Formula, Space group, Functional, Lowest q = 0 optical phonon frequency ν_opt (minus sign if imaginary) [cm^-1]
Sb2S2Te, R3m, SevenNet-0+D3(BJ) (machine-learned potential), 43.80
trigonal Co1 Ni2 Pt2 Si4, "P3m1, no. 156", PBEsol, 37.44
tetragonal Al1 Ru2 Ta3, "P4/mmm, no. 123", SevenNet-l3i5 (machine-learned potential), 37.75
rhombohedral Hf2 N1 Zn1, "R3̄m, no. 166", PBEsol, 115.2
tetragonal Ag4 Hf1 Sc1, "P4/mmm, no. 123", PBEsol, 88.04
monoclinic C6 Mo2 Ti3 W1, "C2/m, no. 12", SevenNet-0 (machine-learned potential), 56.13
rhombohedral Ag1 Ir1 La2, "R3̄m, no. 166", SevenNet-0 (machine-learned potential), 66.18
monoclinic N3 Nb1 Ti1 Zr1, "C2/c, no. 15", SevenNet-0 (machine-learned potential), 51.47
cubic Ag1 Au1 Ca1 Sr1, "F4̄3m, no. 216", r2SCAN, 48.87
monoclinic La2 O6 Pt1 Zn1, "P2₁/c, no. 14", MACE-MPA-0+D3(BJ) (machine-learned potential), 70.10
In4AlP3Sb2, I-4m2, PET-OMat-S (machine-learned potential), 40.82
Al2NP, Pmc21, PBEsol, 129.9